{"compound": "monoclinic ZrO2", "space_group": "P21/c", "system": "Mo on Zr's site, charge -1, spin 3/2, about C1 symmetry, nucleus: Zr with 7 O at 2.06 to 2.27 Å, 3.18 Å from the atom with the most spin", "method": "DD-PBE0 on HSE06 geometries", "remark": "not checked against measurements", "quadrupole coupling eQVzz/h of ⁹¹Zr [MHz]": -21.9}
{"compound": "HfZrO4", "space_group": "Pc", "system": "Mg on Hf's site next to Ti on Hf's site, polar orthorhombic phase, Hf and Zr in alternate (001) planes, charge -1, spin 1/2, about C1 symmetry, nucleus: Zr with 7 O at 2.03 to 2.29 Å, 2.29 Å from the atom with the most spin", "method": "PBEsol on HSE06 geometries", "remark": "this charge is never the stable one", "quadrupole coupling eQVzz/h of ⁹¹Zr [MHz]": -37.7, "net spin on the atom (in its Voronoi cell) [electrons]": -0.009}
{"compound": "zircon-type ZrSiO4", "system": "P-Al pair (P_Si–Al_Si), charge +1, spin 1/2, about Cs symmetry, nucleus: Zr with 8 O at 2.12 to 2.34 Å, 2.34 Å from the atom with the most spin", "method": "PBEsol on HSE06 geometries", "quadrupole coupling eQVzz/h of ⁹¹Zr [MHz]": -13.0, "net spin on the atom (in its Voronoi cell) [electrons]": -0.009}
{"compound": "ferroelectric orthorhombic HfO2", "system": "Zr-Zr pair (Zr_Hf–Zr_Hf), charge -1, spin 1/2, about C1 symmetry, nucleus: Zr with 7 O at 2.08 to 2.40 Å, part of the defect, 3.23 Å from the atom with the most spin", "method": "r²SCAN on HSE06 geometries", "remark": "not checked against measurements; the electron may be partly the host's own", "quadrupole coupling eQVzz/h of ⁹¹Zr [MHz]": -15.8}
{"compound": "AlN", "system": "Zr-Ge pair (Zr_Al–Ge_Al), charge +1, spin 1/2, about Cs symmetry, nucleus: Zr with 5 N at 2.04 to 2.71 Å, part of the defect and with the most spin", "method": "DD-PBE0 on HSE06 geometries", "remark": "not checked against measurements; this charge is never the stable one", "quadrupole coupling eQVzz/h of ⁹¹Zr [MHz]": -27.7}
{"compound": "cubic Y2O3", "space_group": "Ia-3", "system": "Zr on Y's site next to interstitial O, charge 0, spin 1/2, on the Y site with 6 O at a mean 2.28 Å, about C1 symmetry, nucleus: Zr with 7 O at 2.12 to 2.25 Å, part of the defect, 2.12 Å from the atom with the most spin", "method": "HSE06 hybrid DFT", "remark": "this charge is never the stable one; the sign means little, as η is near 1", "quadrupole coupling eQVzz/h of ⁹¹Zr [MHz]": -17.4, "field-gradient asymmetry η": 0.98}